Calculated properties

Within DFT (PBEsol), the neutral point defect $\mathrm{Va_{Zn}}$ in Sc$_3$Zn$_2$Ga [P$\bar{3}$m1] (36-site supercell) is found to have a N(E) within ~0.4 eV of E$_F$ of 0.796 states/eV per atom. Within DFT-LDA, the point defect $\mathrm{Al_{Sn}}$ in UAu$_2$Sn [R$\bar{3}$m] (1 out of 8) (remark: doubtful: it includes the strain energy of another functional's geometry) is found to have a substitution energy of -0.19 eV. Within HSE06@PBE, InAlPAs [Pmn2$_1$] is found to have a calculated smallest valence-to-conduction band gap at the same k-point of 1.972 eV. Within SevenNet-0 (machine-learned potential), ZrAuIn [P63/mmc] is found to have a second-order elastic constant C$_{44}$ of 7.21 GPa, a polycrystalline Poisson's ratio ν (Hill average) of 0.470, a longitudinal wave speed c$_L$ in a polycrystal of 3.202 km s⁻¹, a polycrystalline transverse sound velocity of 0.760 km s⁻¹ and a Debye temperature Θ$_D$ from the average sound velocity of 93.63 K. SnCdSe2 [P4/mmm] was studied in rev-vdW-DF2, where its N(E) within ~0.4 eV of E$_F$ equals 0.192 states/eV per atom. The point defect $\mathrm{Y_{Ti}}$ in geikielite (MgTiO$_3$) (1 out of 8) was studied in r2SCAN+rVV10 (remark: doubtful: it includes the strain energy of another functional's geometry), where its substitution energy equals 2.97 eV. Within r2SCAN meta-GGA, a (001) slab of TaW$_2$Mo$_8$ [C2/m] (17.8 Å thick film) is found to have a N(E) within ~0.2 eV of E$_F$ of 0.606 states/eV per atom. Within DFT-LDA, a 2D sheet of SnS$_2$ [R$\bar{3}$m] (thickness of 2 layers) is found to have an E$_{vac}$ − E$_{VBM}$ of 6.96 eV. In experiments on SnS2 (P-3m1), the ionisation energy is 6.44 eV (single crystal, 300 K, slight surface contamination, possible band bending, XPS). Within DFT (PBEsol), the point defect $\mathrm{N_{O}}$ (1-fold site) in SrCaS$_2$O$_8$ [P$\bar{3}$m1] (1 out of 24) is found to have a total spin magnetic moment of the cell of 1 μB and a maximum local spin moment of 0.461 μB. Within r2SCAN meta-GGA, a (001) slab of TiPSe (film thickness ~12 Å, plane indexed on the ordered lattice) is found to have a work function φ of 5.29 eV. Within r2SCAN meta-GGA, the neutral point defect $\mathrm{Va_{In}}$ in InGa$_3$AsSb$_3$ [Cm] (32-site supercell) is found to have an average outward displacement of the defect's nearest neighbors of -0.088 angstrom and a largest displacement of a host atom of 0.469 angstrom. NbZn [P4/nmm] was studied in HSE03, where its calculated band gap equals 0.00 eV.